DFT results

MnNiAl2 in P-3m1, neutral Mn vacancy by DFT (r2SCAN) → M$_{tot}$(with vacancy) − M$_{tot}$(pristine) 3.41 Bohr magnetons
AgCu$_3$Lu$_4$ in Im$\bar{3}$m, neutral Cu vacancy by DFT (r2SCAN) → M$_{tot}$(with vacancy) − M$_{tot}$(pristine) 0.00 Bohr magnetons
Bi$_2$CoO$_7$S in Pbcm, neutral O vacancy by r²SCAN+U+rVV10 → M$_{tot}$(with vacancy) − M$_{tot}$(pristine) 0.00 Bohr magnetons
Ra3AcHf2Zr2O12 in Pn-3m, neutral O vacancy by DFT (r2SCAN) → M$_{tot}$(with vacancy) − M$_{tot}$(pristine) 0.00 Bohr magnetons